DFT results

When 10H-SiC in P3m1 (ε_biax = +1% in the (10-10) plane) is calculated with PET-OMat-S (machine-learned potential), the energy relative to the unstrained cell is 3.426 meV/atom and the mean in-plane stress, positive in tension is 5.128 GPa.
When hexagonal Ti4AlC2Se in P-6m2 is calculated with GGA-PBEsol (remark: without LO-TO splitting), the highest zone-center phonon frequency is 636 cm-1.
We ran LDA on LaSn2 in I41/amd (remark: without LO-TO splitting) and found that its highest zone-center phonon frequency is 175 cm-1.
We ran HSE06+D3(BJ) on trigonal ordered Ga0.5Al0.5Se0.5S0.5 in P3m1 and found that its highest zone-centre vibration of the computed cell is 448.6 cm⁻¹.
When orthorhombic BaCu2HfS4 in I222 (under uniaxial strain of +2.4% in the [100] direction) is calculated with DD-RSH-CAM, the calculated smallest direct gap is 3.112 eV.
We ran MACE-MPA-0 (machine-learned potential) on monoclinic Na2TlInI4 in P2/m and found that its formation energy is -1.0 eV/atom.
When cubic Ge3Sb4 in Fd-3m is calculated with GGA-PBEsol, the calculated band gap is 0.0 eV.
Measurements on unstrained SeO2 (P42/mbc) find a refractive index of 1.76 (at 589 nm). When tetragonal SeO2 in P4_2/mbc (+2.25% [110]/[001] shear strain) is calculated with G0W0+BSE, the binding energy of the lowest direct exciton is 1.009 eV, the energy of the lowest bright exciton is 4.925 eV and the refractive index at 589 nm with excitons is 2.089.
When Ba2PdCu in R3m is calculated with TASK, the calculated band gap is 0.0 eV.
When orthorhombic TiVNb2O8 in Immm is calculated with AM05, the net magnetic moment is 0.2 μB/atom.
When tetragonal FeRu3Pt4 in I4/mmm is calculated with GGA-PBEsol (remark: not the ground state; doubtful), the formation energy is 0.0 eV/atom.
We ran GGA-PBEsol on orthorhombic CdB2O4 in Cccm and found that its volume is 9 Å³/atom.